transition-state theory on optB88-vdW//r2SCAN+rVV10 run on a-HfO₂ (6.7 OH/nm²), tetrakis(ethylmethylamido)hafnium adsorbed on a full inhibitor layer of ethanol (bound by EtOH + OH* → C2H5O* + H2O; 5.9 per nm²), 1.19 nm² surface unit cell (remark: not checked against measurements; crowded by its periodic images; one patch of a glass that a learned potential made; with estimated vibrations) finished: Arrhenius Ea for molecular desorption at 250 °C = 1.18 eV, log10 k_des (k_des in s⁻¹) for desorption of the intact molecule at 150 °C = 6.3, log10 k_des (k_des in s⁻¹) for desorption of the intact molecule at 250 °C = 9.1, log10 k_des (k_des in s⁻¹) for desorption of the intact molecule at 350 °C = 10.9